Ge5 Mn3 Ni24 in No. 221; DFT (r2SCAN); highest magnetic moment on any atom: 3.57 μ_B; saturation magnetisation μ_0M_s: 0.66 T; magnitude of the spin polarisation of the Fermi-level density of states: 34 %; min(E_non-FM) − E_FM: 171 meV per magnetic atom
NiIn3O6 in P-31m; r2SCAN+U; highest magnetic moment on any atom: 0.92 μ_B; saturation magnetisation μ_0M_s: 0.00 T; min(E_non-FM) − E_FM: -1 meV per magnetic atom
Ga5Ge2 in C2/m; DFT (r2SCAN); cell volume per atom: 20.9 A^3/atom
Ba3 O7 V2 in No. 139; r2SCAN+U; modulus of rigidity: 61 GPa; Young's modulus (Y): 155 GPa